At the HSE level, the O_N defect in Si2N2O (disilicon dinitride oxide) in Cmc21 (charge 0, spin 1/2, about C1 symmetry, nucleus: O with 2 Si at 1.62 to 1.63 Å, 4.4 Å from the atom with the most spin) (remark: this charge is never the stable one) shows a local p-channel spin population (PAW-sphere projection) of 0.003 electrons. At the transition-state theory on optB88-vdW//r2SCAN+rVV10 level, the reaction Hf(OtBu)4 → Hf(OtBu)3* + OtBu* (Hf(OtBu)4 = tetrakis(tert-butoxo)hafnium) at a full inhibitor layer of 3-hexyne (bound by hexyne → C6H9* + ½ H2; 2.7 per nm²) on bare Cu(111) (1.48 nm² cell, gas at 10 Pa) (remark: not checked against measurements; a higher saddle may lie on the way; an unconfirmed saddle; the product can fall back, so it assumes a further step that takes 1 s; with estimated vibrations) shows a log10 of the net rate per site in s⁻¹ at 150 °C, for this reaction in the absence of competing ones of -45.6, a log10 of the net rate per site in s⁻¹ at 250 °C, for this reaction in the absence of competing ones of -39.9 and a log10 of the net rate per site in s⁻¹ at 350 °C, for this reaction in the absence of competing ones of -36.0. According to HSE06 ΔSCF on r2SCAN+rVV10 geometries, an F atom (bonded to C; one of 5 alike) of intact adsorbed hexafluoroacetylacetone (enol) on pristine monoclinic ZrO2(-111) (coverage = 0.75/nm2) (remark: not checked against measurements; at best metastable, as a reacted form is lower) has a F 1s BE shift (ref. C-bonded F in Hhfac gas, 1.34 Å from its non-H neighbor) of -1.40 eV. According to ωB97M-V//ωB97X-D3(BJ), the gas-phase dissociation n-C6H14⁺ → CH3CH2CHCH2CH2CH3⁺ + H (parent molecule: hexane) (remark: not checked against measurements) has a dissociation energy at 0 K of 1.16 eV. At the RPBE level, Ge (germanium) in Fd-3m (hydrostatic pressure fixed at 4 GPa) shows a length of lattice vector a of 5.693 Å. According to HSE06 + Boltzmann transport with a constant mean free path, ScRh3 in Pm-3m (structure optimized with r2SCAN) (remark: the same calculation in r2SCAN missed its lab check; the mean Hall coefficient's sign depends on the scattering that is assumed) has an ordinary low-field Hall coefficient R_H at 295 K (negative for electrons) of 0.113 ×10⁻¹⁰ m³/C. At the PBEsol (partly with r2SCAN force constants) + T-matrix and Boltzmann transport level, the Fe_C defect in 4H-carborundum (4H phase, quasicubic C site, charge-neutral, Fe displaced into an interstitial–vacancy-like configuration, defect density 1e20 cm⁻³, direction-averaged) (remark: the same calculation in r2SCAN missed its lab check; from a small supercell, whose images affect the defect strongly) shows a lattice thermal conductivity κ_L at 300 K for a boundary mean free path of 20 nm of 21.8 W/(m·K), a lattice thermal conductivity κ_L at 300 K for a boundary mean free path of 100 nm of 41.1 W/(m·K) and a lattice thermal conductivity κ_L at 300 K for a boundary mean free path of 1000 nm of 65.2 W/(m·K). According to DD-PBE0, the F dopant at the O site of amorphous Ga-Zn-O with cation ratio Ga:Zn = 1:5 (at an O site with original Zn–O bond lengths of 1.93, 1.95, 1.95 and 2.02 Å) (remark: a learned potential made the glass; not checked against measurements; one site in one model; the ion has left its site, so it's more like an interstitial near a neutral vacancy) has a charge-state transition level (-1/+1) under the CBM of 0.30 eV. At the binary-encounter-Bethe (BEB) theory on Hartree-Fock orbitals with an ωB97M-V threshold level, gaseous N2H (name: diazenyl radical) shows a maximum total ionisation cross section by electron impact of 3.43 Å². According to rev-vdW-DF2, nitrogen atom adsorbed on the clean (110) facet of NiAl (adsorbate loading of 1.08 per nm²) (remark: the same calculation in r2SCAN+rVV10 missed its lab check; a bond of the surface opens) has an adsorption energy, defined as E(adsorbate/surface) − E(surface) − E(free adsorbate) of -5.57 eV and an adsorption energy relative to ½ N2 of -0.42 eV. According to PBEsol ΔSCF on r2SCAN+rVV10 geometries, a C atom (bonded to 2 H, N and C) of gaseous 1-dimethylamino-2-methyl-2-propanol (Hdmamp) (single molecule in vacuum) has a C 1s BE (vs. E_vac, one-point calibration to experiment) of 291.09 eV and a XPS chemical shift of C 1s vs. C bonded to 4 H in CH4(g) of 0.25 eV. According to transition-state theory on optB88-vdW//r2SCAN+rVV10, the reaction FC6H4NH2 → C6H5FN* + H* (by C-H scission) on clean (110) surface of molybdenum (surface cell area 1.12 nm², p = 10 Pa) (remark: r2SCAN+rVV10 missed its lab check on sticking probabilities; assumes that the H is carried off; with estimated vibrations) has a log10 of the net rate per site in s⁻¹ at 150 °C, for this reaction in the absence of competing ones of 4.0, a log10 of the net rate per site in s⁻¹ at 250 °C, for this reaction in the absence of competing ones of 4.3, a log10 of the net rate per site in s⁻¹ at 350 °C, for this reaction in the absence of competing ones of 4.3 and a log10 of the net rate per site in s⁻¹ at 450 °C, for this reaction in the absence of competing ones of 4.3. At the harmonic transition-state theory on RPBE//rev-vdW-DF2 level, the reaction cyclo[CCHCHCHCHCH]* → cyclo[CCCHCHCHCH]* + H* on Si-terminated hexagonal MoSi2(10-11) shows a log10 of the forward rate coefficient in s⁻¹ at 200 °C of 0.8, a log10 of the forward rate coefficient in s⁻¹ at 300 °C of 2.9, a log10 of the forward rate coefficient in s⁻¹ at 400 °C of 4.3 and a log10 k_b (s⁻¹ per site, unit coverages) at 300 °C of 5.6. According to r2SCAN+rVV10 on r2SCAN geometries, an interstitial Rb atom in amorphous hydrogenated silicon nitride, a-SiN:H, containing 20 at.% H (+1 charge state, Fermi level at the middle of the gap, averaged over supercells using the most stable site in each) (remark: not checked against measurements; the glass is a bond-switching model; the guest binds to a flaw of the glass in some cells) has a solution energy relative to bulk Rb of -1.23 eV and a dissolution energy with respect to a free Rb atom of -2.05 eV. At the r²SCAN level, GaAs (gallium monoarsenide) in F-43m (tensile axis ∥ [111], all other σ_ij = 0) (remark: this method missed its lab check) shows an ideal tensile strength (first maximum of the true stress) of 13.1 GPa and a theoretical strength as a fraction of the modulus of elasticity E of 0.094. At the B2GP-PLYP-D3(BJ)//ωB97X-D3(BJ) level, the dissociation of CuCl(C2H4) into Cu(C2H4) and Cl in the gas phase (remark: not checked against measurements) shows a bond strength (BDE, 0 K) of 5.18 eV. At the r²SCAN level, an O atom (bonded to 3 Zn; 2.95 Å from the defect) at interstitial H (charge -1; as a hydroxyl; nearest metals Zn at 2.3 Å, Zn at 2.3 Å, Zn at 2.4 Å, Zn at 2.5 Å and Zn at 2.7 Å) in amorphous In-Zn oxide (In:Zn = 1:3) (remark: such values missed their lab check; a learned potential made the glass; it may ionize in a larger cell; metals trap two of the electrons, and in HSE06 such forms are almost never as stable as charge +1; includes a lasting rearrangement of the glass) shows a ¹⁷O NMR quadrupolar coupling parameter C_Q of 3.36 MHz and an EFG tensor asymmetry of 0.74. At the RPBE//rev-vdW-DF2 level, the reaction Rh(acac)(CO)2* → Rh(CH3C(O)CHC(CH2)O)(CO)2* + H* on Rh(111) precovered with 3.8 NH per nm² (1.57 nm² cell, acac: acetylacetonate) shows a forward barrier E_a,fwd, referenced to the adsorbed reactant of 0.60 eV, an apparent activation energy relative to the gas-phase reactant of 0.36 eV and a change in apparent activation energy relative to the clean surface, both measured from the gas phase of 0.61 eV. According to RPBE//r2SCAN+rVV10, the reaction H2 → H* + H* (on the surface's metal atoms) on Ru(0001), with a quarter layer of O in hcp hollows (2×2) (1.01 nm² cell) (remark: not checked against measurements) has an energy of the adsorbed products relative to the separated reactants, with surface annealing of -0.36 eV. At the r²SCAN level, an O atom (bonded to 3 Ga; 3.91 Å from the defect) at an O vacancy (charge 0; the missing O was bonded to 3 Ga; nearest metals Ga at 1.3 Å, Ga at 1.7 Å, Ga at 2.4 Å, Ga at 3.3 Å and Ga at 3.7 Å) in amorphous-phase Ga2O3 (remark: not checked against measurements; a learned potential made the glass; with the core hole its sign may differ) shows an initial-state O 1s core-level binding energy shift relative to the O average in the defect-free film of -0.51 eV and an initial-state O 1s core-level binding energy shift relative to the same atom in the defect-free structure of -0.05 eV. At the r2SCAN+rVV10 level, zinc blende GaN with Gd on 4.17% of the cation sites (stress-free, one quasi-random Ga46Gd2N48 cell) shows an effective coordination number (ECN) of Ga of 4.0, an average bond length l_av of Ga of 1.949 Å, an effective coordination number (ECN) of Gd of 4.0, an average bond length l_av of Gd of 2.214 Å, an effective coordination number (ECN) of N of 3.9 and an average bond length l_av of N of 1.953 Å. At the r2SCAN+rVV10 with PBEsol's Born charges and ε∞ level, anatase TiO2 with 1 Sr for Ti and 2 F for O in 16 formula units (lowest arrangement found, stress-free, space group P-4m2, the ideal anatase cell's axes a ≤ b, single domain at 0 K and fixed strain) (remark: this method missed its lab check) shows a ΔD/(ε_0 ΔE) along b between E = ±1 MV/cm of 48.0, a P_ind along b at 1 MV/cm of 4.16 μC/cm2 and a dielectric energy density at an applied field of 1 MV/cm in the b direction of 2.07 J/cm³. At the LAK on r2SCAN geometries level, an O atom (bonded to 1 Ga and 2 Zn at 1.77 to 1.91 Å) in amorphous InGaZnO4 (cooled at 270 K/ps) (defect-free, quenched sample 5) (remark: such values missed their lab check; a learned potential made the glass) shows a ¹⁷O NMR quadrupolar coupling parameter C_Q of 3.64 MHz. At the GGA-PBEsol level, the surface step with line direction [1-11] on the (110) plane of WSi2 (tungsten silicide) (C11b structure, unreconstructed, one layer high, from the vicinal (3 2 -1) surface with terraces 9.8 Å wide, lowest-energy edge termination in PBEsol at midway chemical potentials, whose least coordinated atom is Si with 5 neighbours, stoichiometric) (remark: such dipoles came out smaller than the few measured ones) shows a dipole moment per step-edge period μ_step (positive for a work function decrease) of -0.171 D. According to rev-vdW-DF2, the reaction Ru(tmm)(CO)* → Ru(CO)* + tmm* on Al-terminated RuAl(100) (tmm: trimethylenemethane) (remark: DFT didn't follow the whole path; an earlier saddle may be higher) has a d_TS(Ru-C), breaking bond of 4.03 Å, a magnitude of the imaginary frequency at the transition state in the rigid-slab approximation of 39 cm⁻¹, a net QTAIM charge on the adsorbate in the transition state of -3.16 e and a zero-point energy correction to the forward activation energy of -0.04 eV. At the TASK level, interstitial H near the interface of amorphous HfO2 on amorphous In2O3 (2.1 Å into the amorphous In2O3 from interface 2, bonded to 1 O at charge +1, bonded to 1 In at charge -1) (remark: one site in one model; one charge is only metastable; includes a wider rearrangement of the stack; not converged with the cell's size; its depth differs with its charge; the same calculation in HSE06 missed its lab check) shows a (+1/-1) charge transition level above the VBM of amorphous In2O3 of 3.33 eV. According to LAK, Mo3Pt2N in P4132 (r2SCAN structure) has a ballistic conductance per unit area across the (001) plane of 0.105 ×10¹⁵ S/m², a ballistic conductance per unit area across the (110) plane of 0.101 ×10¹⁵ S/m² and a ballistic conductance per unit area across the (111) plane of 0.103 ×10¹⁵ S/m². At the r2SCAN+rVV10 level, tin-doped wurtzite Zn0.67Mg0.33O (4.17% of the cation sites) with 4.17% compensating cation vacancies (stress-free, Zn28Mg16Sn2O48 SQS supercell, one configuration, monodomain) (remark: functionals disagree widely) shows a clamped-ion piezoelectric coefficient e33 of -0.34 C/m2 and an internal-strain part of the piezoelectric stress constant e33 of 2.49 C/m2. According to r²SCAN, P21/c Hf0.5Zr0.5O2 with 6.25% of the cations replaced by Gd, charge-balanced by O vacancies at 1.56% site concentration (ε_xx = ε_yy = -1% referred to the polar phase's (001) plane, this phase's own lowest-energy orientation, one SQS realization, Hf15Zr15Gd2O63) (remark: not checked against measurements) has a mean static relative permittivity at constant strain of 18.1, an out-of-plane static permittivity at fixed strain, long axis along the film normal and twofold axis in plane of 15.7, an average high-frequency dielectric constant ε_∞ of 4.65, a lowest principal static κ at fixed strain of 15.4, an intermediate principal value of the clamped static dielectric tensor of 19.2 and a largest principal static ε_r at constant strain of 19.7. According to HSE06 + transition-state theory with r2SCAN prefactors, O-site vacancy in amorphous quaternary In–Ga–Zn–O, In:Ga:Zn = 2:1:3 (model 4 (162 atoms/cell)) (remark: a learned potential made the glass; not checked against measurements; corrected for the glass's own relaxation) has a log10 D (cm²/s) at 100 °C, q = +2 of -22.3, a log10 D (cm²/s) at 200 °C, q = +2 of -17.7, a log10 D (cm²/s) at 300 °C, q = +2 of -14.8 and a log10 D (cm²/s) at 400 °C, q = +2 of -12.7. According to r2SCAN-D4//ωB97X-D3(BJ), the gas-phase dissociative electron attachment e⁻ + PGMEA → CH3OCH2C(CH3)OC(O)CH3 + H⁻ (parent molecule: 1-methoxy-2-propyl acetate) (remark: not checked against measurements) has a 0 K thermochemical threshold energy of 3.22 eV. According to rev-vdW-DF2, the fragmentation Ta(CH3O)3(NH)(a) → Ta(CH3O)2(NH)(a) + CH3O(a) on (10-11)-oriented ε-TaN with nitrogen termination (remark: this method puts whole depositions too far uphill) has an energy of reaction with all species adsorbed separately of -0.89 eV.